Compound; Case; Theory; Remark; +2/+1 CTL relative to the Al0.25Ga0.75N VBM [eV]; Distance below the Al0.25Ga0.75N CBM of the Fermi level at which charge states +2 and +1 have equal formation energy [eV]; +2/+1 CTL referenced to the VBM of amorphous Si3N4 [eV]; Thermodynamic transition level (+2/+1), energy below the conduction band minimum of amorphous Si3N4 [eV]
an N vacancy near the interface of Si3N4 on the polar faces of Al0.25Ga0.75N; 3.7 Å into the amorphous Si3N4 from interface 2, the N face, (000-1), of Al0.25Ga0.75N against Si3N4, at a site bonded to 3 Si; HSE06; "one site in one model; one charge is only metastable; the glass itself may hold the carrier; this method missed its lab check"; 0.42; 3.30; -0.22; 4.66